Simulation summary

At the r²SCAN level, a Li interstitial neighboring a S-on-O substitution in monoclinic HfO2 (defect charge +1, O site with CN = 3, host d(O–Hf) = 2.04–2.14 Å) shows a Hf Bader charge (one atom, 3.0 Å from the defect center) of 2.55 e, an O Bader charge (one atom, 3.0 Å from the defect center) of -1.35 e, an O Bader charge (mean of 2 atoms, 3.1 Å from defect centre) of -1.32 e, an O Bader charge (one atom, 3.2 Å from the defect center) of -1.29 e, a Hf Bader charge (one atom, 3.3 Å from the defect center) of 2.63 e and a Hf Bader charge (one atom, 3.6 Å from the defect center) of 2.66 e.

At the r2SCAN on r2SCAN+rVV10 geometries level, a Hf atom (bonded to 4 O, and to O of the surface) of intact adsorbed Hf(OtBu)4 on Ru(0001) surface with a 1/4 ML p(2×2) oxygen adlayer in hcp hollow sites (θ = 0.57 nm⁻²) (remark: a bond of the surface opens) shows a Bader effective charge of hafnium in the ground state of 2.54 e, a Bader charge of Hf with the core hole (hole charge included) of 2.53 e and a screening electrons gained by the adsorbate with the core hole (Bader count, which overstates charge transfer) of 0.73.